zinc-blende InP, Si_P defect, defect charge -1, local symmetry Td
functional: DFT-r2SCAN
mean Si–In distance over 4 neighbors of the defect Si atom in a 64-site cell with one k-point: 2.531 Å
total spin magnetic moment: 0 μ_B